DFT results

* surface reaction MoO2(CH3)I(ads) + H(ads) → MoO2I(ads) + CH4(ads) on Mo(110): RPBE//rev-vdW-DF2 (remark: this method puts whole depositions too far uphill; a bond is so stretched that an adsorbate may be little more than its pieces) reaction energy for separately adsorbed reactants and products -0.25 eV
* decomposition of adsorbed CH3NH2 to adsorbed CH3 and adsorbed NH2 on the Ru(0001) surface: optB88-vdW//rev-vdW-DF2 (remark: not checked against measurements) reaction energy for separately adsorbed reactants and products -0.31 eV